When Hf₂PtNi (Amm2) is calculated with r2SCAN+rVV10, the DOS near EF (about ±0.2 eV) is 0.531 states/eV per atom and the ⟨vF⟩ is 3.861 10⁵ m/s.